First-principles data

At the r²SCAN with a full core hole level, an O atom (neighbours Zn at 1.84 Å (which has 4 O), In at 2.04 Å (5 O), In at 2.05 Å (5 O)) in low-density a-InGaZnO$_{4}$ model with ρ = 4.75 g·cm⁻³ (defect-free, melt-quenched sample 1, broadened by 1 eV, energy scale aligned to the experimental peak of ZnO) (remark: such values missed their lab check; a learned potential made the glass) shows an O K-edge absorption onset at a cross section of 0.25 Mb of 531.39 eV, an intensity-weighted mean energy of the O K-edge absorption (528–548 eV) of 538.75 eV, an O K-edge XAS peak position (1st of 5 peaks) of 533.0 eV, an energy of the 2nd of 5 maxima in the oxygen K-edge X-ray absorption spectrum of 534.9 eV, an O K-edge XANES peak position (peak 3 of 5) of 537.0 eV and an O K-edge NEXAFS peak position (4th of 5) of 540.1 eV.